First-principles data

Within r²SCAN, Cu dissolved in dimolybdenum nitride in I41/amd, No. 141 (chemical potentials bounded by the elemental phases or spontaneous vacancy formation, competing compounds not considered) (remark: this method missed its lab check; the host's order may not be its lowest; the perfect host can distort, which makes this less sure; may not be converged with the cell's size; this route is in doubt) is found to have a Q (V_Mo mechanism, equilibrium, Mo-rich, from the most stable site) of 2.92 eV and an equilibrium Ea for Mo-vacancy-assisted diffusion from the ground-state site, N-rich of 2.90 eV.
Within r²SCAN, dissolved Cu in MoN in Pnma (rich limits set by the pure elements or spontaneous vacancies, ignoring other compounds) (remark: this method missed its lab check; the perfect host can distort, which makes this less sure; this route is in doubt) is found to have a Q (V_Mo mechanism, equilibrium, Mo-rich, from the most stable site) of 3.27 eV and an equilibrium Ea for Mo-vacancy-assisted diffusion from the ground-state site, N-rich of 2.24 eV.